Calculated properties

## GeC2O6 (C222)
DFT-LDA results
computed band gap: 4.89 eV

## LaFe2Si2 (I4/mmm), (100) surface, 4.1 Å film
DFT (PBE) results
remark: doubtful
surface energy γ: 1.85 J/m²